PBEsol predicts that AgLi₂PSeS₃ (Cm) has a volume of 20.1 Å³ per atom.

rMS-RPBEl predicts that TiIr2In (P4/mmm) has a volume of 15.7 Å³ per atom.